Calculated properties

crystal; space group; case; functional; lowest ω_opt(Γ) (< 0 if imaginary) [cm^-1]
ZnAl2O4 spinel; -; uniaxial [110] strain of -0.75%; rigid-ion Morse (force field); 191.8
ordered Si0.5Ge0.5; No. 69; P = 1 GPa; DFT (PBEsol); 99.61
ordered Ga0.6Al0.4As0.2Sb0.8; No. 44; uniaxial [010] strain of -1.5%; HSE06 hybrid DFT; 48.90
In2SnS; No. 122; biaxial ε∥ = +1.5%, (001) plane; PET-OMat-S (machine-learned potential); 35.64
ordered Al0.75In0.25P0.25As0.25Sb0.5; No. 38; -; DFT (PBEsol); 49.34
GeO2; P21/c; -; HSE06 hybrid DFT; 28.60
CaMgSi; No. 216; -; HSE12s; 231.0
L12 TiIr3; Pm-3m; +2% biaxial strain in the (001) plane, other dimensions held; SevenNet-0 (machine-learned potential); 63.52